First-principles data

Within r2SCAN+rVV10, CsScBr4 (space group No. 15) is found to have a formation enthalpy of -1.98 eV per atom.
Within r2SCAN+rVV10, CsBeUS4 (space group P21/m) is found to have a formation enthalpy of -1.47 eV per atom.
Within DFT-r2SCAN, BaMgIrO6 (space group P312) is found to have a formation enthalpy of -1.63 eV per atom.
K3SeBrF6 (space group No. 127) was studied in DFT-r2SCAN, where its formation enthalpy equals -2.27 eV per atom.
InCrO4 (space group No. 63) was studied in r2SCAN+U, where its formation enthalpy equals -1.78 eV per atom.
Within DFT-r2SCAN, GaAl5 (space group Cmmm) is found to have a formation enthalpy of 0.03 eV per atom.
Sb2TeS2 (space group No. 166) was studied in r2SCAN+rVV10, where its formation enthalpy equals -0.15 eV per atom.
CoMnTe6 (space group No. 148) was studied in DFT-r2SCAN, where its formation enthalpy equals -0.07 eV per atom.
Mg3NbRh4 (space group No. 47) was studied in DFT-r2SCAN, where its formation enthalpy equals -0.58 eV per atom.
Cs3KTh2Te6 (space group No. 12) was studied in r2SCAN+rVV10, where its formation enthalpy equals -1.45 eV per atom.
Within DFT-r2SCAN, Zr3Cu2Zn4 (space group No. 66) is found to have a formation enthalpy of -0.26 eV per atom.
Within r2SCAN+rVV10, InPaSe3 (space group No. 63) is found to have a formation enthalpy of -1.15 eV per atom.
ZrMnZn17 (space group No. 160) was studied in DFT-r2SCAN, where its formation enthalpy equals -0.09 eV per atom.
K2Np3SnS8 (space group R3m) was studied in r2SCAN+rVV10, where its formation enthalpy equals -1.52 eV per atom.
La2PdPt4Zn3 (space group No. 115) was studied in DFT-r2SCAN, where its formation enthalpy equals -0.86 eV per atom.
LaMgRh4 (space group No. 216) was studied in DFT-r2SCAN, where its formation enthalpy equals -0.47 eV per atom.
Within DFT-r2SCAN, YbCuGa3 (space group No. 12) is found to have a formation enthalpy of -0.47 eV per atom.
Within r2SCAN+rVV10, Ba5Bi2OS (space group No. 123) is found to have a formation enthalpy of -1.82 eV per atom.
Within r2SCAN+U, Sr2YAlCr2O7 (space group No. 46) is found to have a formation enthalpy of -2.99 eV per atom.
Within DFT-r2SCAN, Hf2ZrNi2Pd2Sb4 (space group Pm) is found to have a formation enthalpy of -0.61 eV per atom.
Within DFT-r2SCAN, Ti4Cr2C3P3 (space group No. 15) is found to have a formation enthalpy of -0.83 eV per atom.
Within r2SCAN+rVV10, VTe2 (space group No. 160) is found to have a formation enthalpy of -0.41 eV per atom.
Y4MnZn (space group No. 2) was studied in DFT-r2SCAN, where its formation enthalpy equals -0.07 eV per atom.
Within r2SCAN+U, BaNi(PO4)2 (space group C2/m) is found to have a formation enthalpy of -2.28 eV per atom.